CaP2N4 (Cc, No. 9), Sb-for-P substitution (site 2 of 2), 1-in-8 replacement by HSE06 → cell parameter a 7.138 Å, lattice parameter b 11.74 Å, lattice constant c 5.356 Å, doped-site bond distance d_avg, averaged over the 4 nearest neighbours 1.946 Å, volume change per atom 5.710 %
Co6Ni4ZnSi19 (C2) by r²SCAN → cell parameter a 5.337 Å, lattice parameter b 26.80 Å, lattice constant c 5.336 Å